{"compound": "clean NiAl(110) slab", "system": "N atom (bonded to 2 N, and to Ni of the surface) of intact adsorbed benzotriazole, 1.08 nm⁻² coverage", "method": "r²SCAN+rVV10", "minimum bond distance r_min(N–N) [Å]": 1.33, "longest N-N bond distance [Å]": 1.35, "bond length between adsorbate N and surface Ni [Å]": 1.91, "z coordinate relative to the highest non-hydrogen atom of the slab without adsorbate [Å]": 1.8}